Compound; Case; Method; Bader net atomic charge (NAC) of Mg [e]; Σq_Bader over the ligands [e]; Displacement of the Mg atom away from the surface [Å]; Shortest Mg–surface bond length [Å]; Number of remaining Mg–surface bonds
(110) MgF2 surface; top Mg atom (originally bonded to 5 F) carrying 1 OiPr (the surface has 1 F fewer), 1.58 nm^2 surface supercell; r2SCAN+rVV10; 1.78; -0.83; 0.04; 1.93; 4